Computed values

Task: estimate the r²SCAN result for Si dangling bond (two Si and one O back bonds) near the interface of HfO2 on Si(001) with a SiO2 interlayer (0.6 Å into the Si from interface 1, the upper (001) face of Si against SiO2, total charge 0, reaction: Si-H + HCl → Si-Cl + H2) (remark: one path at one site in one model; the products have a lower arrangement; not checked against measurements).
Answer: EFS relative to isolated neutral passivated site + HCl(g) -0.04 eV

Q: What does HISS give for a silicon dangling bond back-bonded to one oxygen and two germanium atoms near the interface of HfO2/SiO2 on Si0.75Ge0.25(001) biaxially strained to match silicon (0.4 Å into the Si0.75Ge0.25 from interface 4, the lower (001) face of Si0.75Ge0.25 against SiO2, total charge 0, reaction: among the atoms of Si-H + HCl, a step that breaks Si-H, O-H and Hf-Cl and forms Si-Cl and H-H) (remark: one path at one site in one model; the products have a lower arrangement; not checked against measurements)?
A: The EFS relative to isolated neutral passivated site + HCl(g) is -0.31 eV.